Compound, Symmetry, System, Functional, max. displacement of host atoms [angstrom]
ordered W0.875Mo0.125, "R-3m, no. 166", "N_i^{×} defect, 32-atom cell", r²SCAN, 0.336
ordered In0.5Ga0.5S0.75Se0.25, "R3m, no. 160", "O_i^{×} defect, 32-atom cell", r²SCAN+D3(BJ), 0.392